Simulation summary

crystal & case & functional & remark & average bond length for the stretching mode [Å] \\
\hline
α-cristobalite SiO₂(101) slab bearing 4.9 single silanols (≡Si-OH) per square nanometer of surface & band of the Hf-O stretch of O bonded to Hf and Zn (mixed with the Zn-O stretch of O bonded to Hf and Zn; Si-O stretch of OH bonded to Si; one mode per cell) at the reacting site after the step Zn-O-H* + HfCl4 → Zn-O-HfCl3* + HCl (earlier: ZnMe2 binds at O-H and loses Me as CH4, then H2O replaces the grafted group's Me with OH, releasing CH4), 1.6 nm² cell & DFT-PBEsol & the product may have lower forms & 1.856 \\